Calculated properties

Within r2SCAN, Ir<sub>3</sub>Mn<sub>2</sub>Zr [P-3m1, no. 164] is found to have a shear modulus of 108 GPa and a Young's modulus of 272 GPa. Within r2SCAN+rVV10, Ba3SbAs [Pnma] is found to have a shear modulus of 11 GPa and a Young's modulus of 29 GPa. Li4NiCu22 [F-43m] was studied in r2SCAN, where its shear modulus equals 47 GPa and its Young's modulus equals 127 GPa. Within PBEsol, Pd<sub>2</sub>CoTi [P4/mmm, no. 123] is found to have a shear modulus of 111 GPa and a Young's modulus of 283 GPa. Within r2SCAN, Fe<sub>2</sub>AgNaS<sub>4</sub> [Pc, no. 7] is found to have a shear modulus of 11 GPa and a Young's modulus of 30 GPa. VNbN<sub>2</sub> [P6<sub>3</sub>/mmc, no. 194] was studied in PBEsol, where its shear modulus equals 181 GPa and its Young's modulus equals 456 GPa. Within r2SCAN, SnIn<sub>3</sub>O<sub>6</sub> [R-3, no. 148] is found to have a shear modulus of 52 GPa and a Young's modulus of 139 GPa. 2H-BaMnO3 [P63/mmc] was studied in r2SCAN, where its shear modulus equals 29 GPa and its Young's modulus equals 78 GPa. Within r2SCAN, Pd<sub>5</sub>CoTe<sub>4</sub> [C2, no. 5] is found to have a shear modulus of 32 GPa and a Young's modulus of 85 GPa. Co4Pd5 [I4/mmm] was studied in r2SCAN, where its shear modulus equals 70 GPa and its Young's modulus equals 185 GPa. Within r2SCAN, Li2Fe2Ru2O9 [Pbcn] is found to have a shear modulus of 76 GPa and a Young's modulus of 198 GPa. Tc<sub>3</sub>HfCu<sub>3</sub>CaO<sub>12</sub> [P1, no. 1] was studied in r2SCAN+U, where its shear modulus equals 43 GPa and its Young's modulus equals 117 GPa. Ni4Pd11In [I4/mmm] was studied in r2SCAN, where its shear modulus equals 61 GPa and its Young's modulus equals 164 GPa. Within r2SCAN, CeMnNi4 [F-43m] is found to have a shear modulus of 63 GPa and a Young's modulus of 166 GPa. Ac2Fe3Si4 [Cmcm] was studied in r2SCAN, where its shear modulus equals 57 GPa and its Young's modulus equals 140 GPa. Be<sub>4</sub>CuLi [F-43m, no. 216] was studied in r2SCAN, where its shear modulus equals 120 GPa and its Young's modulus equals 261 GPa. ScTeI [Pmmn, no. 59] was studied in r2SCAN+rVV10, where its shear modulus equals 17 GPa and its Young's modulus equals 42 GPa. B<sub>3</sub>Se [P-3m1, no. 164] was studied in r2SCAN+rVV10, where its shear modulus equals 38 GPa and its Young's modulus equals 91 GPa. Within r2SCAN+U, V<sub>2</sub>Bi<sub>2</sub>O<sub>7</sub> [Cc, no. 9] is found to have a shear modulus of 45 GPa and a Young's modulus of 118 GPa. Mo<sub>4</sub>Mg<sub>15</sub>O<sub>21</sub> [P6<sub>3</sub>/mcm, no. 193] was studied in r2SCAN+U, where its shear modulus equals 116 GPa and its Young's modulus equals 276 GPa. Al<sub>3</sub>MnYLu [P6<sub>3</sub>mc, no. 186] was studied in r2SCAN, where its shear modulus equals 67 GPa and its Young's modulus equals 158 GPa. Within r2SCAN+U, InFeCuO<sub>4</sub> [P2<sub>1</sub>/m, no. 11] is found to have a shear modulus of 57 GPa and a Young's modulus of 154 GPa. ZrSnSe3 [Pnma] was studied in r2SCAN, where its shear modulus equals 13 GPa and its Young's modulus equals 32 GPa. Within r2SCAN+U+rVV10, FeCsI<sub>3</sub> [C2/c, no. 15] is found to have a shear modulus of 6 GPa and a Young's modulus of 16 GPa.